DFT results

We ran HSE06 on orthorhombic In3Pd5 (space group Pbam) (r2SCAN-relaxed structure, c < a < b) and found that its specific Sharvin conductance, (111) plane is 0.483 ×10¹⁵ S/m².
When the reaction SnCl4 → SnCl3* + Cl* (opening one of the surface's Si-O bonds) on dehydrated surface of amorphous SiO2 bearing strained, exposed Si centers and 1.4 free OH groups per square nanometer (1.45 nm² supercell, gas pressure 10 Pa) is calculated with transition-state theory on optB88-vdW//r²SCAN+rVV10 (remark: r2SCAN+rVV10 missed its lab check on sticking probabilities; an unconfirmed saddle; one patch of a glass that a learned potential made; the slab has a lower form; with estimated vibrations), the Arrhenius parameter Ea for the rate constant from the adsorbed state at 250 °C is 0.70 eV, the log10(k/s⁻¹) from the adsorbed state at 250 °C is 6.4, the log kb (base 10, backward reaction, s⁻¹) at 250 °C is -8.0 and the log10 of the reaction probability at 250 °C is -2.6.
We ran r2SCAN on an In atom (bonded to 6 O; 3.65 Å from the defect) at an O vacancy (charge +2; the missing O was bonded to 2 In and 2 Zn; nearest metals Zn at 1.6 Å, Zn at 1.9 Å, In at 2.5 Å, In at 2.6 Å and Ga at 3.0 Å) in amorphous InGaZnO4 cooled from the melt at 270 K/ps (remark: not checked against measurements; a learned potential made the glass; includes a lasting rearrangement of the glass; without the cell's charged background, about 0.2 eV higher per unit of positive charge; with the core hole its sign may differ) and found that its initial-state contribution to the In 1s binding energy shift from the average over In atoms in the defect-free film is -0.10 eV and its defect-induced initial-state shift in the In 1s binding energy of the same atom is -0.14 eV.
We ran ωB97M-V/SMD//B3LYP-D4 on the second transition state in the aqueous cleavage of the Si-Si bond of SiH(SiH3)(OH)-SiH3 (a cluster model of silicon) by acid hydrolysis with H3O⁺ (3 further explicit waters, etchant at 1 mol/L, associative path; at this point: Si-Si breaks and 2 H transfers) and found that its Wiberg bond order (WBO) of the silicon–silicon bond to the leaving group is 0.27, its intrinsic atomic orbital (IAO) charge on the Si center is 1.08 e and its partial charge on the leaving silicon from intrinsic atomic orbital analysis is -0.19 e.